Compound, Functional, Remark, Result
Pd₄S(100) (P-42₁c)/Rb₂PaF₇(11-1) (C2/c) junction, r²SCAN+rVV10, this method failed a lab check: work of separation, interface separation energy 0.308 J m-2
"RbI(100) (Fm-3m)/Si(110) (Fd-3m) junction, lattice match 2", r²SCAN+rVV10, -, interface separation energy 0.288 J m-2; minimum distance across the interface d_min 2.65 Å; dipole potential step across the interface -1.52 eV
"TaNi₃(001) (Pmmn)/ThRh₃(100) (Pm-3m) junction, lattice match 4", r²SCAN+rVV10, -, interface separation energy 4.53 J m-2; minimum distance across the interface d_min 2.32 Å; Φ(TaNi₃) − Φ(ThRh₃) 0.155 eV
Cu₃PSe₄(010) (Pmn2₁)/CaMg₂As₂(0001) (P-3m1) junction, r²SCAN+rVV10, -, interface separation energy 0.709 J m-2; minimum distance across the interface d_min 2.25 Å; dipole potential step across the interface 0.700 eV
LaAlO₃(10-14) (R-3c)/SrTiO₃(110) (Pm-3m) junction, r²SCAN+rVV10, -, interface separation energy 3.46 J m-2; minimum distance across the interface d_min 1.90 Å; dipole potential step across the interface 0.0289 eV
I4/mmm WSi2(001) on C2/m NbTe2(20-1), r²SCAN+rVV10, -, interface separation energy 1.01 J m-2; minimum distance across the interface d_min 2.59 Å; Φ(WSi₂) − Φ(NbTe₂) -0.481 eV
P-4m2 AlInP2(001) [zincblende (100)] on R-3 La4Ti3O12(10-14), r²SCAN+rVV10, -, interface separation energy 1.20 J m-2; minimum distance across the interface d_min 2.18 Å; dipole potential step across the interface 1.65 eV
NiAl(110)–rock salt-type CaO(110) interface, r²SCAN+rVV10, this method failed a lab check: a work of adhesion's change between two substrates, work of interfacial separation per unit area 1.62 J m-2; work of adhesion (capped at twice the metal surface energy) 1.62 J m-2; equilibrium contact angle 101 °
Ta₃B₂(110) (P4/mbm)/HfO₂(100) (P4₂/nmc) junction, r²SCAN+rVV10, this method failed a lab check: work of separation, interface separation energy 2.21 J m-2
"TaNi₂(112) (I4/mmm)/TiN(100) (Fm-3m) junction, lattice match 2", r²SCAN+rVV10, -, interface separation energy 2.79 J m-2; minimum distance across the interface d_min 1.82 Å; Φ(TaNi₂) − Φ(TiN) 1.70 eV
Sn(110) (I4₁/amd)/Nb₃B₄(001) (Immm) junction, r²SCAN+rVV10, -, interface separation energy 3.16 J m-2; minimum distance across the interface d_min 2.79 Å; Φ(Sn) − Φ(Nb₃B₄) 0.451 eV
Ta₅N₆(0001) (P6₃/mcm)/PrMg₂(111) (Fd-3m) junction, r²SCAN+rVV10, -, interface separation energy 2.54 J m-2; minimum distance across the interface d_min 2.23 Å; Φ(Ta₅N₆) − Φ(PrMg₂) 0.687 eV
Na₃OCl(100) (Pm-3m)/Ge(100) (Fd-3m) junction, r²SCAN+rVV10, -, interface separation energy 1.28 J m-2; minimum distance across the interface d_min 1.87 Å; dipole potential step across the interface -2.07 eV
Ir₄Si₅(001) (P2₁/m)/MoO₂(101) (P4₂/mnm) junction, r²SCAN+rVV10, -, interface separation energy 2.47 J m-2; minimum distance across the interface d_min 1.64 Å
MgAu(111) (Pm-3m)/Bi₂Te₃(0001) (R-3m) junction, r²SCAN+rVV10, this method failed a lab check: work of separation, interface separation energy 0.756 J m-2
WSi₂(110) (I4/mmm)/AlTi₄N₃(0001) (P6₃/mmc) junction, r²SCAN+rVV10, -, interface separation energy 5.18 J m-2; minimum distance across the interface d_min 2.47 Å; Φ(WSi₂) − Φ(AlTi₄N₃) -0.576 eV